Computed values

Calculations on NbHf<sub>3</sub>N<sub>4</sub> (space group C2/m, monoclinic) (+2.4% biaxial strain in the (010) plane) with DFT-PBEsol (remark: doubtful) yield an energy difference ΔE with respect to the unstrained lattice of 21.14 meV atom⁻¹.